Calculated properties

- oxygen on Nb(110), after 300 L of O2 at 600 K: BEEF-vdW (VASP) differential adsorption energy of atomic oxygen at the coverage reached -3.38 eV, ⟨E_ads(O)⟩ -4.11 eV
- Sb-for-Ge substitution at plane 3, site 1 (4-fold coordinated by Ge) in a-Ti0.50Ge0.50-on-Ge contact sample 2: r2SCAN (VASP, unrelaxed, k points: 4, spin orbit: False) impurity segregation energy from the bulk -0.48 eV, change in electron Schottky barrier height -0.435 eV
- a Σ9(221) grain boundary in Rh with C in hole 1: DFT (r2SCAN) average segregation energy per defect -0.0800 eV, grain boundary excess volume 0.394 angstrom
- oxidative addition of the H3C–SnH3 bond to SiH2: ωB97M-V (Psi4) activation barrier for insertion 17.27 kJ/mol
- oxygen on Co(0001), after 50 L of O2 at 300 K: kinetic Monte Carlo on r2SCAN (VASP, hop ceiling: 0.1) O coverage 0.35 ML
- P hopping along O-Si⁴⁺-O in amorphous SiO2, model F (around 50: Si-O-Si 126° and 130°) with charge +1: hybrid DFT (HSE06) formation energy referenced to the atom in crystalline Si and the host in the same charge state -0.53 eV, site energy difference (final site minus initial site) 1.99 eV, migration barrier 3.09 eV
- Si migration along the Si⁰–Si²⁺–O path at the Si(001)/SiO2 interface (model A, entry 20, Si–Si = 2.36 Å, ∠Si–O–Si = 139°): r2SCAN (CP2K, on a learned potential's structure, mesh: 2) defect formation energy E_form, taking the atom in crystalline silicon as the reference 4.65 eV
- Σ3(112) grain boundary in Cu with S at interstitial site 1, O at interstitial site 2 and substitutional O at the tight site: PET-MAD (a learned potential) average segregation energy per defect -0.56 eV, grain boundary excess volume 2.08 angstrom
- Σ5(310) grain boundary of W doped interstitially with N at site 1: DFT (r2SCAN) average segregation energy per defect -1.90 eV, grain boundary energy 0.47 J/m2, grain boundary excess volume 0.434 angstrom
- Mo Σ13(510) GB with interstitial C (site 1) and substitutional O (expanded site): DFT (r2SCAN) average segregation energy per defect -1.67 eV, grain boundary energy -0.15 J/m2, grain boundary excess volume 1.44 angstrom, specific resistance AR 1.954 fΩ m²
- sulfur diffusion via the Si²⁺–O–Si⁴⁺ bridge (across site 15, ∠Si–O–Si = 142°) in Si(001)/SiO2 interface model A: HSE06 (VASP, on relaxed structures, arrangements: 3, test path: True) migration barrier 0.86 eV
- Si-site As at the junction of amorphous Ti0.50(Si,Ge)0.50 with Si0.5Ge0.5 (sample no. 11, layer 1, site no. 2, local environment: 2 Ge, 2 Si): HSE06 with spin–orbit coupling impurity segregation energy from the bulk -0.79 eV, change in electron Schottky barrier height -0.570 eV
- Σ5 (310) grain boundary in copper with sulfur replacing the host atom at the spacious site: r2SCAN (our DFT code, on a learned potential's structure) specific resistance AR 0.903 fΩ m²
- Σ = 5 (210) coincidence-site-lattice boundary in Cu with C occupying interstitial void 2 in a 2-fold cell: HSE06 (our DFT code, on a learned potential's structure, coarse mesh) average segregation energy per defect -0.79 eV, grain boundary energy 0.41 J/m2
- O2 on Mo(110) with 1/4 ML O*: BEEF-vdW (Quantum ESPRESSO, free layers: 2, k points: 12, layers: 4) E_act (O2 diss.) 0.00 eV, O2 dissociative adsorption energy E_ads -7.32 eV, Φ before O2 adsorption 4.90 eV
- amorphous Ni0.50Ge0.50 contact on Ge (sample 3) with Se in place of the Ge atom at site 2 in the film (adjacent to 2 Ni and 3 Ge): DFT (r2SCAN) dopant-induced volume change -0.0888 Å³, energy remaining after the dopant is removed 0.00046 eV, absolute value of the volume change that persists after the dopant is removed 0.20 Å³
- one Pb atom moving from O to O past Ge (in place of Si⁴⁺) at the interface between (111) silicon and SiO2 (model A, Si-O-Si angles of 117° and 117° around site 1): r2SCAN (VASP, relaxed, mesh: 1, repeats: 2x1x1, spin orbit: False) defect formation energy E_form, taking the atom in crystalline silicon as the reference 0.33 eV
- oxygen on Rh(111), after 255 L of O2 at 200 K: r2SCAN (VASP) differential adsorption energy of atomic oxygen at the coverage reached -1.55 eV, ⟨E_ads(O)⟩ -1.89 eV
- oxidative addition of the H3Si–SnH3 bond to SiCl2: CCSD(T) at the basis limit activation barrier for insertion 59.07 kJ/mol, product energy relative to separated reactants -141.69 kJ/mol, singlet–triplet gap of the inserting species 229.32 kJ/mol
- Σ13(510) grain boundary in tungsten with chlorine segregated to interstitial site 1: r2SCAN (CP2K, on a learned potential's structure, mesh ang: 28, transmission mesh ang: 130) specific resistance AR 1.889 fΩ m²
- a Σ3(111) grain boundary in Ir with C in hole 1, in a 2-fold cell: r2SCAN (our DFT code, on a learned potential's structure, cutoff ev: 600, lead ang: 28, mesh ang: 48, transmission mesh ang: 180) specific resistance AR 0.522 fΩ m²
- Σ = 3 (112) boundary in tungsten with Si_W at the site of large free volume: r2SCAN (our DFT code, on a learned potential's structure, grain ang: 18, mesh ang: 48) average segregation energy per defect -0.28 eV
- Σ7 (123) boundary in copper with the atom at its largest-volume site replaced by oxygen and the atom at its smallest-volume site removed: LDA (CP2K, on a learned potential's structure, mesh ang: 28, transmission mesh ang: 130) specific resistance AR 0.715 fΩ m²
- O/Pt/Pt/Pd(111): r2SCAN (VASP, free layers: 2, layers: 4) oxygen adsorption energy (θ = 1/4 ML) -1.19 eV